Calculated properties

methylated a-SiO2 (SiOCH model) with 2.8 Si-CH3 and 1.4 OH per nm², reaction O-H* + MoOCl4 → O-MoOCl3* + HCl, 1.45 nm² supercell, gas pressure 10 Pa by transition-state theory on rev-vdW-DF2//r2SCAN+rVV10 (remark: this method missed its lab check on sticking probabilities; one patch of a glass that a learned potential made; the slab may have a lower form) => Arrhenius activation energy referenced to the adsorbed state at 250 °C 0.52 eV, log k (base 10, k in s⁻¹) for the surface reaction from the adsorbed state at 250 °C 7.6, decadic logarithm of the reverse reaction rate constant, k in s⁻¹, at 250 °C 9.1, log10 of the reaction probability per impingement at T = 250 °C -4.6
elementary step Ir(PF3)2* → Ir(PF3)* + PF3* on IrAl(110) with mixed Al/Ir termination by RPBE//rev-vdW-DF2 (remark: an earlier saddle may be higher) => activation energy from the adsorbed reactant 1.24 eV
amorphous Ga-Zn oxide (Ga:Zn = 1:1), Zn atom (bonded to 4 O at 1.87 to 2.07 Å), defect-free, quenched sample 2 by r2SCAN with semicore states (remark: such values missed their lab check; a learned potential made the glass) => C_Q(⁶⁷Zn) -24.0 MHz
wurtzite GaN (space group P63mc), vacancy of N next to interstitial H, net spin 0 μB at charge +2 and 1 μB at charge +1 by HISS (remark: one charge is never the lowest (negative U); one vibration describes it poorly; from an extrapolated curve; such values missed their lab check) => Huang–Rhys factor in charge state +1, starting from the geometry of charge state +2 23
As-site-doped InAs (F-43m) with 5.6×10²⁰ C atoms per cm³ (3.12% of that sublattice), periodic impurity array (q = 0), undoped r2SCAN+rVV10 latt. params., w/o SOC by r2SCAN (remark: not checked against measurements) => EV − EF 0.172 eV, εc − εF 0.221 eV
O-deficient t-Hf0.75Zr0.25O2 (P42/nmc) with 3.12% of O sites vacant and uncompensated, fully relaxed, single Hf24Zr8O62 SQS by PBEsol (remark: the same calculation in r2SCAN+rVV10 missed its lab check) => total energy relative to the ferroelectric orthorhombic phase (Pca21) 56.3 meV per formula unit
transition state of the gas-phase protolysis Rh(C2H4)2Cp + N2H4 → Rh(NH2NH)(C2H4)2 + CpH, singlet reaction channel by ωB97X-D3(BJ) => imaginary frequency magnitude 803 cm⁻¹, Hirshfeld partial charge summed over the first reactant's atoms 0.04 e
amorphous InGaZnO4, O atom (bonded to 1 In and 2 Ga; 3.13 Å from the defect) at an O vacancy (charge +2; the missing O was bonded to 2 Ga and 1 Zn; nearest metals Ga at 1.6 Å, Zn at 1.9 Å, Zn at 2.5 Å, Ga at 2.8 Å and Zn at 3.1 Å) by r2SCAN (remark: not checked against measurements; a learned potential made the glass; includes a lasting rearrangement of the glass; without the cell's charged background, about 0.2 eV higher per unit of positive charge; with the core hole its sign may differ) => initial-state contribution to the O 1s binding energy shift from the average over O atoms in the defect-free film 0.00 eV, ΔEB(O 1s, initial state) with respect to the same site in the defect-free cell 0.24 eV
TiN(111), with a full layer of O in the places of the next N, and H on one O in three, reaction O-H* + AlMe2(OiPr) → O-AlMe2* + iPrOH (AlMe2(OiPr) = isopropoxodimethylaluminium), 0.93 nm² cell, gas at 10 Pa by transition-state theory on rev-vdW-DF2//r2SCAN+rVV10 (remark: this method missed its lab check on sticking probabilities; an upper limit; no saddle was found; with estimated vibrations) => base-10 logarithm of the per-site net rate in s⁻¹ at 150 °C, assuming no competing reactions 4.4, base-10 logarithm of the per-site net rate in s⁻¹ at 250 °C, assuming no competing reactions 4.3, base-10 logarithm of the per-site net rate in s⁻¹ at 350 °C, assuming no competing reactions 4.2, base-10 logarithm of the per-site net rate in s⁻¹ at 450 °C, assuming no competing reactions 4.0
tetragonal P42/nmc HfO2 with Al and Ta substituting 6.25% and 6.25% of the cations, respectively, epitaxially strained to the (001) plane of the polar phase at +2% biaxial strain, in its own lowest-energy orientation, single Hf28Al2Ta2O64 SQS by r2SCAN (remark: the same calculation in r2SCAN+rVV10 missed its lab check; the tetragonal cell is distorted, and is tetragonal only on average) => one third of the trace of the static dielectric tensor at fixed strain 32.5, out-of-plane static permittivity at fixed strain, fourfold axis in plane 35.5, smallest principal component of the clamped static dielectric tensor 17.0, middle eigenvalue of the static dielectric tensor at fixed strain 35.0, greatest principal value of the static relative permittivity tensor at zero strain change 45.5
Cl2 on amorphous Si3N4 bearing NH2 and NH at 4.3 and 4.3 per nm², respectively, undissociated, 0.86 molecules/nm² by r2SCAN+rVV10 (remark: one small patch, and a learned potential made the glass; the surface is metastable, as it has a lower form) => sum of the net atomic Bader charges over the adsorbate -0.41 e, vacuum level shift upon adsorption 0.88 eV
heavily doped Si (Fd-3m) with B substituting for 0.463% of the host atoms (2.3×10²⁰ cm⁻³), periodic charge-neutral doping, pristine r2SCAN lattice constants, SOC not included by r2SCAN (remark: not checked against measurements) => rigid-band EV − EF of the undoped host at the same hole density 0.118 eV, rigid-band DOS at EF of the host at the same p-type carrier concentration 3e+21 per eV per cm³
the gas-phase dissociative electron attachment e⁻ + Zn(SH)2 → Zn(SH)⁻ + SH by r2SCAN-D4//ωB97X-D3(BJ) (remark: not checked against measurements) => 0 K thermochemical threshold energy 1.87 eV
the reaction C2H5* → CH3* + CH2* on Al/Rh-terminated RhAl(110) by rev-vdW-DF2 (remark: this method missed its lab check) => activation energy from the adsorbed reactant 1.31 eV
bare Cu(111), reaction [C4H9S]* + Hf(NEtMe)4 → NEtMe* + [C4H9S]Hf(NEtMe)3* (Hf(NEtMe)4 = tetrakis(ethylmethylamido)hafnium) at a full inhibitor layer of butanethiol (bound by BuSH → C4H9S* + ½ H2; 6.1 per nm²), 1.48 nm² cell by rev-vdW-DF2//r2SCAN+rVV10 (remark: not checked against measurements; a product has no bond to the surface, and might desorb; a surface atom is drawn up, over an unknown barrier) => ΔE_rxn (separated reactants → adsorbed products) 1.56 eV
scandium-doped Hf0.25Zr0.75O2 in the polar Pca2_1 phase, Sc on 6.25% of cation sites with compensating V_O on 1.56% of O sites, fully relaxed, single Zr23Hf7Sc2O63 SQS by HSE06 => one third of the trace of the static dielectric tensor at fixed strain 23.6, clamped static relative permittivity along a (long axis) 20.2, κ along b (static, fixed strain) 24.8, clamped static relative permittivity along the polar axis c 25.6